Computed values

| compound | space group | system | theory | remark | work function [eV] |
|---|---|---|---|---|---|
| Ca2 Rh1 Zn3 | - | thin film exposing the (10-10) face, roughly 9 angstroms thick, using the ordered phase's crystallographic axes, outermost calcium atoms replaced by yttrium | HSE06 | - | 3.00 |
| rhombohedral Ba1 Ga1 In1 Pd1 | R3m, rhombohedral | (11-20) facet, 6.7 Å thick | optB88-vdW | - | 2.63 |
| rhombohedral Cu1 Ga4 Ni2 Y1 | R-3m, rhombohedral | (10-10) facet, 3.5 Å thick | PBEsol | doubtful: the cells may differ in a second way, such as a distortion that only some of them made, so their differences needn't come from the stated change | 4.23 |
| tetragonal As1 Fe1 K1 | P4/nmm, tetragonal | (100) facet, 9.6 Å thick | PBEsol | - | 2.43 |
| Ag7 Pt3 | - | thin film exposing the (110) face, approx. thickness: 9 Å, orientation: {111} (parent cubic basis), substitution: Cu for outermost Ag | r²SCAN | - | 4.97 |
| 1T-tantalum ditelluride | P-3m1, trigonal | 2D form, 2 layers thick | N12 | - | 4.12 |
| beta-magnesium silicide | - | (311) facet, 17.2 Å thick | PBEsol | - | 3.86 |
| tetragonal Ca1 P2 Pd4 | P42/mnm, tetragonal | (001) facet, 5.5 Å thick | PBEsol | - | 4.06 |
| monoclinic Ba2 Ca4 Sr3 | C2/m, monoclinic | (001) facet, 8.6 Å thick | vdW-DF3-opt1 | - | 2.69 |
| orthorhombic MnNiGe | - | (010) facet, 7.3 Å thick | PBEsol | - | 4.67 |
| orthorhombic Ag1 Al2 Si1 Sr1 | Imm2, orthorhombic | (010) facet, 10.9 Å thick | r2SCAN+SOC | - | 3.63 |
| Al1 Sn4 | - | thin film exposing the (001) face, about 13 Å thick, with germanium in place of the outermost tin | PBEsol | - | 4.32 |
| tetragonal Cu2 Ni1 Ti1 | P4/nmm, tetragonal | (100) facet, 9.2 Å thick | PBEsol | - | 4.16 |
| hexagonal Co2 Ni1 Pd1 | P-6m2, hexagonal | (11-20) facet, 5.1 Å thick | r²SCAN | - | 4.49 |
| rhombohedral Ag1 Mg1 Sr1 Zn1 | R3m, rhombohedral | (11-20) facet, 7.0 Å thick | BEEF-vdW | - | 3.41 |
| PbO2 (lead(IV) oxide) | - | thin film exposing the (010) face, about 15 Å thick, with sulfur in place of the outermost oxygen | PBEsol | - | 6.05 |
| CrB-type SrGe | Cmcm | (001) surface, 18.6 Å film | vdW-DF3-opt2 | - | 2.98 |
| tetragonal Mo4 Rh5 Zn1 | P4/mmm, tetragonal | (101) facet, 8.1 Å thick | PBEsol | - | 4.35 |
| tetragonal ordered In0.5Al0.5S | I4/mcm, tetragonal | (100) facet, 11.7 Å thick | LDA | - | 5.17 |
| tetragonal La5 Si1 Te4 | I4/m, tetragonal | (110) facet, 14.2 Å thick | r²SCAN | - | 2.80 |
| hexagonal As1 La2 Pd2 Si1 | P-6m2, hexagonal | (11-20) facet, 6.4 Å thick | r2SCAN+SOC | - | 3.45 |
| tetragonal Ge4 Ir1 Rh1 | I41/amd, tetragonal | (110) facet, 8.3 Å thick | r²SCAN | - | 4.73 |
| hexagonal As1 Mo1 Ni1 | P-62m, hexagonal | (10-10) facet, 5.2 Å thick | r2SCAN+rVV10 | - | 4.32 |
| Mg3Y3AuCu2 | P-62m | (10-10) surface, 12.8 Å film | HSE06 | - | 3.07 |
| CrIrCo2 | Cmcm | (001) surface, 8.0 Å film | r²SCAN | doubtful | 4.88 |
| CuAsSe | Pnma | (100) surface, 11.6 Å film | PBEsol | doubtful | 4.40 |
| monoclinic Mo2 V1 | C2/m, monoclinic | (001) facet, 8.7 Å thick | HSE06 | - | 4.61 |
| Ca2BiAs | P4/mmm | (110) surface, 5.0 Å film | PBEsol | - | 3.59 |
| orthorhombic Pd2 W1 | Immm, orthorhombic | (100) facet, 6.9 Å thick | r²SCAN | - | 4.70 |
| CoPtSe4 | - | sheet | rev-vdW-DF2 | - | 5.64 |
| tetragonal Co3 Ti1 | I4/mmm, tetragonal | (100) facet, 3.6 Å thick | PBEsol | - | 3.83 |
| Sc2SeS | P63/mmc | (11-20) surface, 9.2 Å film | PBEsol | - | 3.07 |